Mn5Ga2Sn [Imm2, #44] | r2SCAN+rVV10 | calculated density: 7.40 g cm⁻³ | cohesive energy per atom: 3.48 eV/atom | density of states at the Fermi level: 0.45 per eV per atom